The reaction Si-H + CH3OH → Si-OCH3 + H2 of one molecule with one Si-H bond in hydrogenated amorphous silicon (a-Si:H) containing 10% hydrogen (H12Si108 supercell) (at one 1.5 Å bond picked for a low transition state, with the attacked Si bonded to H at 1.50, Si at 2.32, Si at 2.36 and Si at 2.37 Å, and the leaving H to 1 Si, before the molecule comes) was studied in r²SCAN+rVV10 (remark: a learned potential made the glass), where its q_Bader(attacked Si) equals 0.71 e and its leaving H Bader charge equals -0.63 e.